First-principles data

## rutile GeO2 (P42/mnm) doped with Cl on 2.08% of the O sites (1.5×10²¹ cm⁻³), neutral dopants in a periodic supercell, undoped r2SCAN lattice parameters, without SOC
DFT (r2SCAN) results
remark: not checked against measurements
ε_F − ε_c for the undoped host with a jellium background at matched electron concentration: 1.288 eV

## MgZnO2 (Pmc21) with F on 3.12% of the O sites (1.3×10²¹ cm⁻³), ordered alloy, periodic array of neutral dopants, site beside 2 Mg and 2 Zn, at the undoped r2SCAN lattice, site symmetry m, no spin-orbit coupling
HSE06 on r2SCAN geometries results
remark: not checked against measurements; another form is close in energy, and other methods may prefer it
ε_F − ε_c for the undoped host with a jellium background at matched electron concentration: 1.144 eV

## Se-substituted AlSb (F-43m, Sb-site dopant fraction 6.25%, dopant concentration 1.1×10²¹ cm⁻³), ordered neutral dopants, r2SCAN+rVV10 lattice parameters of the pristine host, spin-orbit coupling neglected
DFT (r2SCAN) results
remark: not checked against measurements; the sampled k-points may miss some valleys
ε_F − ε_c for the undoped host with a jellium background at matched electron concentration: 0.276 eV

## cubic SrTiO3 (Pm-3m) with Cl on 1.23% of the O sites (6.2×10²⁰ cm⁻³), periodic array of neutral dopants, at the undoped r2SCAN lattice, no spin-orbit coupling
LAK on r2SCAN geometries results
remark: not checked against measurements; forms that distort the whole host were lower
Fermi level position above the conduction band edge of the undoped host in the rigid-band approximation (RBA) at the same electron count: 0.108 eV
electronic density of states at E_F from the undoped band structure, rigidly filled with the same number of conduction electrons: 9.5e+21 per eV per cm³